DFT results

When Y2Ir9B6 in P6/mmm, No. 191 is calculated with DFT (r2SCAN), the mean atoms-in-molecules (AIM) basin volume for Y is 14.6 Å^3, the mean atoms-in-molecules (AIM) basin volume for Ir is 18.5 Å^3 and the mean atoms-in-molecules (AIM) basin volume for B is 6.5 Å^3.